compound  symmetry  system  functional  remark  work function [eV]
Ta4CN3  P-6m2  (11-20) surface plane, 7.4 Å film  vdW-DF2  -  4.8
BaMg2PtAu  I4mm  (100) surface, 4.4 Å film  r²SCAN+D3(BJ)  -  2.8
Nb2Mn3Al intermetallic  P63/mmc  (10-10) surface plane, 4.2 Å film  HSE  doubtful  4.0
Fe7Co2 intermetallic  P-3m1  (10-10) surface plane, 10.3 Å film  HSE  -  4.3
Ca3Au2AgIn3 intermetallic  P-62m  (10-10) surface plane, 6.8 Å film  r²SCAN+SOC  -  3.1
ZrAuGa  -  (110) film, about 13 Å thick, with In for the outermost Ga  GGA-PBEsol  -  4.2
Heusler ZrNi2In  -  (110) surface plane, 8.8 Å film  r²SCAN  -  4.0
nickel niobium sulfide NiNb2S6  C2/m  2D slab, 1 layer  HSE  -  5.8